Task: estimate the ωB97X-D3(BJ) result for the transition structure for the gas-phase insertion reaction between CrO₂Cl₂ and SiF₂ to give CrO₂(SiClF₂)Cl (singlet path).
Answer: Cr-Cl distance (breaking bond) 2.17 Å, MBO of the breaking Cr–Cl bond 0.91, Cr···Si separation in the nascent bond 3.02 Å, Mayer bond order of the developing chromium–silicon bond 0.28, Si···Cl separation in the nascent bond 2.78 Å and Mayer bond order of the developing silicon–chlorine bond 0.21